Simulation summary

Within non-SCC DFTB (tight binding), hexagonal silicon(IV) oxide in P6$_{2}$22, No. 180 (+2.4% biaxial (10-10) strain at constant perpendicular cell length) is found to have an energy relative to the unstrained cell of 15.48 meV/atom and a mean in-plane stress, positive in tension of 7.617 GPa.